Simulation summary

- β-Si3N4 [P63/m], oxygen substitutional on nitrogen complexed with an interstitial oxygen atom, 3-fold Si-coordinated N site, mean distance 1.74 Å, total magnetic moment 1 μB for q = -2 and 0 μB for q = -3: r2SCAN meta-GGA (remark: one charge is never the lowest (negative U); such energies were too low in their lab check) vertical photoionization energy for electron emission from charge state -3 2.65 eV, photon energy of vertical emission on hole capture at charge -3, if radiative 2.34 eV
- reaction Mo(CH2CHCH2)Cp(CO)2* + O* → Mo(CH2CHCH2)(CO)2* + cyclo[CH(O)CHCHCHCH]* on Mo(111): harmonic transition-state theory on rev-vdW-DF2 (remark: this method missed its lab check on barriers; the barrier may be far too high, as the path may not begin at the reactant's lowest pose; only an estimate, as no saddle converged) 200 °C forward rate constant per site at unit coverages, log10(k/s⁻¹) -6.9, 300 °C forward rate constant per site at unit coverages, log10(k/s⁻¹) -3.3, 400 °C forward rate constant per site at unit coverages, log10(k/s⁻¹) -0.7, log10(k_rev/s⁻¹) at 300 °C, per site at unit coverages 0.8